First-principles data

Cu2O(100) model of Cu native oxide with 5.6 bridging OH nm⁻² compared with amorphous SiO2 with 4.1 OH nm⁻², initial uptake of WF6 with no inhibitor, precursor supplied at 10 Pa
functional: transition-state theory on r2SCAN+rVV10 (no better than guessing on published processes)
remark: this method missed its lab check on sticking probabilities; first steps on ideal surfaces, not a film's selectivity; one patch of a glass that a learned potential made; the slab has a lower form; this approach missed its lab check on selectivity
decimal log of the ratio of uptake rates on oxidized Cu and on SiO2 at 250 °C: 2.7
decimal log of the ratio of uptake rates on oxidized Cu and on SiO2 at 400 °C: 2.4
decimal log of the ratio of uptake rates on oxidized Cu and on SiO2 at 550 °C: 2.1